[r²SCAN] Sr2VO4F in P2_1/c: ρ = 3.77 g/cc, energy relative to competing phases = 70 meV/atom, cohesive energy E_c = 5.85 eV atom⁻¹
[r²SCAN] LuMnSiO5 in C2/c: ρ = 6.33 g/cc, energy relative to competing phases = 44 meV/atom, cohesive energy E_c = 6.31 eV atom⁻¹
[r2SCAN+rVV10] MnZn2Ga2P4 in P-42_1m: ρ = 4.43 g/cc, energy relative to competing phases = 32 meV/atom, cohesive energy E_c = 3.41 eV atom⁻¹
[r2SCAN+rVV10] Na3AgPdPtSe4 in Pmn21: ρ = 6.19 g/cc, energy relative to competing phases = 23 meV/atom, cohesive energy E_c = 3.54 eV atom⁻¹
[r2SCAN+rVV10] CrHfNSe2 in P321: ρ = 7.74 g/cc, energy relative to competing phases = 52 meV/atom, cohesive energy E_c = 5.47 eV atom⁻¹, DOS at E_F = 0.16 per eV per atom
[r²SCAN] LaZnO2 in P-3m1: ρ = 5.02 g/cc, energy relative to competing phases = 150 meV/atom, cohesive energy E_c = 5.33 eV atom⁻¹
[r2SCAN+rVV10] ZnCr2ZrSe6 in I4_1/amd: ρ = 5.45 g/cc, energy relative to competing phases = 48 meV/atom, cohesive energy E_c = 4.16 eV atom⁻¹
[r²SCAN] BaSrYTaO6 in R3: ρ = 6.70 g/cc, energy relative to competing phases = 15 meV/atom, cohesive energy E_c = 6.75 eV atom⁻¹
[r2SCAN+U] BaMnTaO5 in C2/m: ρ = 7.41 g/cc, energy relative to competing phases = 20 meV/atom
[r²SCAN] CuFeVO5 in Pnma: ρ = 4.31 g/cc, energy relative to competing phases = 16 meV/atom, cohesive energy E_c = 5.24 eV atom⁻¹
[r²SCAN] CrFe3NiAl5 in P4mm: ρ = 5.51 g/cc, energy relative to competing phases = 53 meV/atom, cohesive energy E_c = 4.29 eV atom⁻¹, DOS at E_F = 0.37 per eV per atom
[r2SCAN+rVV10] AgMo6Te6 in C2/m: ρ = 7.38 g/cc, energy relative to competing phases = -8 meV/atom, cohesive energy E_c = 4.41 eV atom⁻¹, DOS at E_F = 0.28 per eV per atom